First-principles data

Task: estimate the DD-PBE0 on HSE06 geometries result for a pair made of Ge replacing Al and a H interstitial in wurtzite AlN (P6₃mc) (charge -1, spin 1/2, about Cs symmetry, nucleus: Al with 4 N at 1.84 to 1.91 Å, 3.3 Å from the atom with the most spin, mean of 2 alike) (remark: this charge is never the stable one).
Answer: quadrupole coupling eQVzz/h of ²⁷Al -4.98 MHz and net spin on the atom (in its Voronoi cell) 0.003 electrons

Q: What does DD-PBE0 on HSE06 geometries give for Ca on Al's site next to Hf on Al's site in α-Al2O3 (R-3c) (charge -1, spin 1/2, about C3 symmetry, nucleus: Al with 6 O at 1.81 to 2.01 Å, 2.9 Å from the atom with the most spin, mean of 3 alike)?
A: The quadrupole coupling eQVzz/h of ²⁷Al is 4.69 MHz and the net spin on the atom (in its Voronoi cell) is 0.003 electrons.